With DFT-r2SCAN, we obtain for a pair made of a N-on-O substitution and a N-on-O substitution (N(O)–N(O)) in monoclinic zirconia (charge +1, at a 3-fold site of O, C1 symmetry, atom: one of the defect's two N, with 1 N, 3 Zr and 3 O as neighbours) an ω_E (stiffest axis, all other atoms clamped) of 844 cm-1, an Einstein-oscillator wavenumber ν̃_E for one atom vibrating along its second-stiffest axis in an otherwise rigid lattice of 536 cm-1 and an Einstein wavenumber along the softest principal axis (all other atoms fixed) of 444 cm-1. Calculations on N on O's site in β-Ga2O3 (C2/m) (charge 0, at a 3-fold site of O, Cs symmetry, atom: the defect's N, with 3 Ga as neighbours) with PBEsol at r2SCAN's lattice yield an ω_E (stiffest axis, all other atoms clamped) of 692 cm-1. With DFT-r2SCAN, we obtain for a B-on-Ge substitution (B(Ge)) in alpha-quartz germanium dioxide (charge -1, C2 symmetry, atom: the defect's B, with 4 O as neighbours) an ω_E (stiffest axis, all other atoms clamped) of 838 cm-1, an Einstein-oscillator wavenumber ν̃_E for one atom vibrating along its second-stiffest axis in an otherwise rigid lattice of 780 cm-1 and an Einstein wavenumber along the softest principal axis (all other atoms fixed) of 776 cm-1. With DFT-r2SCAN, we obtain for a pair made of an Al-on-In substitution and a N-on-O substitution (Al(In)–N(O)) in bixbyite indium oxide (Ia-3) (charge +2, C1 symmetry, atom: the defect's Al, with 4 O and 1 N as neighbours) an ω_E (stiffest axis, all other atoms clamped) of 488 cm-1, an Einstein-oscillator wavenumber ν̃_E for one atom vibrating along its second-stiffest axis in an otherwise rigid lattice of 460 cm-1 and an Einstein wavenumber along the softest principal axis (all other atoms fixed) of 346 cm-1. Calculations on a pair made of C at a substitutional site and S at a substitutional site (C(Ge)–S(Ge)) in diamond-cubic germanium (Fd-3m) (at the measured lattice, charge +1, C3v symmetry, atom: the defect's S, with 3 Ge as neighbours) with DFT-r2SCAN yield an ω_E (stiffest axis, all other atoms clamped) of 251 cm-1, an Einstein-oscillator wavenumber ν̃_E for one atom vibrating along its second-stiffest axis in an otherwise rigid lattice of 251 cm-1 and an Einstein wavenumber along the softest principal axis (all other atoms fixed) of 194 cm-1. Calculations on a pair made of a S-on-C substitution and a Ti-on-Si substitution (S(C)–Ti(Si)) in 4H-silicon carbide (4H polytype, charge +2, C3v symmetry, atom: the defect's S, with 3 Si and 1 Ti as neighbours) with PBEsol at r2SCAN's lattice yield an ω_E (stiffest axis, all other atoms clamped) of 389 cm-1. Calculations on a pair made of an O-on-N substitution and an Al vacancy (O(N)–V(Al)) in wurtzite aluminum nitride (charge 0, Cs symmetry, atom: the defect's O, with 3 Al as neighbours) with HSE06 at r2SCAN's lattice (remark: the ground state's spin is unsure) yield an ω_E (stiffest axis, all other atoms clamped) of 613 cm-1. Calculations on a pair made of a Si-on-Hf substitution and a Ti-on-Hf substitution (Si(Hf)–Ti(Hf)) in ferroelectric orthorhombic hafnium oxide (charge -1, C1 symmetry, atom: the defect's Si, with 6 O as neighbours) with PBEsol at r2SCAN's lattice yield an Einstein frequency along the stiffest axis (all other atoms fixed, 96-site supercell, single k-point) of 507 cm-1. Calculations on a pair made of a Ge-on-La substitution and a N-on-O substitution (Ge(La)–N(O)) in A-type lanthanum oxide (charge 0, at a 4-fold site of O, C1 but nearly Cs symmetry, atom: the defect's N, with 1 Ge, 3 La and 2 O as neighbours) with DFT-r2SCAN yield an ω_E (stiffest axis, all other atoms clamped) of 721 cm-1, an Einstein-oscillator wavenumber ν̃_E for one atom vibrating along its second-stiffest axis in an otherwise rigid lattice of 386 cm-1 and an Einstein wavenumber along the softest principal axis (all other atoms fixed) of 321 cm-1. Calculations on a pair made of a Si-on-Al substitution and a La vacancy (Si(Al)–V(La)) in rhombohedral lanthanum aluminate (charge -2, C1 symmetry, atom: the defect's Si, with 6 O as neighbours) with HSE06 at r2SCAN's lattice yield an ω_E (stiffest axis, all other atoms clamped) of 508 cm-1. With DFT-r2SCAN, we obtain for a pair made of an Al-on-Si substitution and a H interstitial (Al(Si)–H(i)) in zircon-type ZrSiO4 (charge 0, C1 symmetry, atom: the defect's H, with 1 O and 1 Zr as neighbours) an ω_E (stiffest axis, all other atoms clamped) of 3280 cm-1, an Einstein-oscillator wavenumber ν̃_E for one atom vibrating along its second-stiffest axis in an otherwise rigid lattice of 1124 cm-1 and an Einstein wavenumber along the softest principal axis (all other atoms fixed) of 735 cm-1. With DFT-r2SCAN, we obtain for a pair made of a N-on-S substitution and a N-on-S substitution (N(S)–N(S)) in 2H-molybdenum disulfide (P63/mmc) (2H polytype, at the measured lattice, charge 0, D3h symmetry, atom: the other of the defect's two N, with 1 N and 3 Mo as neighbours) (remark: the structure may be metastable in r2SCAN) an ω_E (stiffest axis, all other atoms clamped) of 639 cm-1, an Einstein-oscillator wavenumber ν̃_E for one atom vibrating along its second-stiffest axis in an otherwise rigid lattice of 637 cm-1 and an Einstein wavenumber along the softest principal axis (all other atoms fixed) of 590 cm-1. With DFT-r2SCAN, we obtain for a pair made of an Al-on-Ga substitution and a Ga vacancy (Al(Ga)–V(Ga)) in hexagonal gallium nitride (charge -3, C1 symmetry, atom: the defect's Al, with 4 N as neighbours) an ω_E (stiffest axis, all other atoms clamped) of 538 cm-1, an Einstein-oscillator wavenumber ν̃_E for one atom vibrating along its second-stiffest axis in an otherwise rigid lattice of 450 cm-1 and an Einstein wavenumber along the softest principal axis (all other atoms fixed) of 424 cm-1. With DFT-r2SCAN, we obtain for a F-on-O substitution (F(O)) in HfZrO4 (HZO) (Pc) (polar orthorhombic phase, Hf and Zr in alternate (001) planes, charge -1, at a 3-fold site of O, C1 symmetry, atom: the defect's F, with 2 Zr, 1 Hf and 4 O as neighbours) an ω_E (stiffest axis, all other atoms clamped) of 441 cm-1, an Einstein-oscillator wavenumber ν̃_E for one atom vibrating along its second-stiffest axis in an otherwise rigid lattice of 339 cm-1 and an Einstein wavenumber along the softest principal axis (all other atoms fixed) of 217 cm-1. Calculations on C on As's site next to interstitial Li in zinc-blende GaAs (F-43m) (charge 0, C3v symmetry, atom: the defect's C, with 4 Ga and 1 Li as neighbours) with DFT-r2SCAN yield an ω_E (stiffest axis, all other atoms clamped) of 527 cm-1, an Einstein-oscillator wavenumber ν̃_E for one atom vibrating along its second-stiffest axis in an otherwise rigid lattice of 506 cm-1 and an Einstein wavenumber along the softest principal axis (all other atoms fixed) of 505 cm-1. With RPBE at r2SCAN's lattice, we obtain for a pair made of a Na-on-Zn substitution and an O vacancy (Na(Zn)–V(O)) in wurtzite zinc oxide (P63mc) (charge +1, C1 but nearly Cs symmetry, atom: the defect's Na, with 3 O as neighbours) an ω_E (stiffest axis, all other atoms clamped) of 274 cm-1.